[HSE06] BaSb₂Al₂O₇ (R32), ε_[112̄0] = +1.2%, uniaxial: calculated Eg = 4.45 eV
[DSH] InAlS₃ (R3c), uniaxial [0001] strain of -4.5%, laterally clamped: calculated Eg = 3.14 eV
[DD-RSH-CAM] CsNaSe (P-6m2): calculated Eg = 3.38 eV
[r2SCAN] K3RbCl4 (Cmmm): calculated Eg = 5.72 eV
[HSE06] AgCuAsO₄ (I4̄), sheared by +1.5% between the [100] and [001] axes (remark: doubtful: it relaxed to a cell whose proportions differ from the given one's by over 8%): calculated Eg = 2.76 eV
[LDA] Pt₃STe₅ (R3): calculated Eg = 0.00 eV
[rVV10] CH4 (C2/c), at 6 GPa: calculated Eg = 7.98 eV
[HSE06] Ti3CuZn2 (P4/mmm): calculated Eg = 0.00 eV
[LDA] ZrTe (P4/nmm): calculated Eg = 0.00 eV
[HSE06] orthorhombic-II hafnium oxide, uniaxial [010] strain of -3%, laterally clamped: calculated Eg = 4.68 eV [expt.: HfO2 (phase not stated): band gap = 6.0 eV (gate dielectric)]
[HSE06] Cu₂ZnICl₃ (Cm): calculated Eg = 3.03 eV
[GW (G₀W₀@r2SCAN)] indium monoselenide (InSe) (R3̄m): calculated Eg = 1.37 eV [expt.: InSe (phase not stated): band gap = 1.27 eV (single crystal, n-type, long-wavelength photoresponse cut-off, photocurrent spectrum cut-off)]
[PBEsol] NbMo5Pt2 (P-4m2): calculated Eg = 0.00 eV
[sX-LDA] LiTlCl2 (Cmcm): calculated Eg = 3.75 eV
[TASK] ordered Ga₀.₂₅Al₀.₇₅Bi (P4̄m2), at the lattice parameters of GaAl₃Sb₄: calculated Eg = 0.79 eV
[HSE06] NaLiSc₂Te₄ (I4̄): calculated Eg = 2.73 eV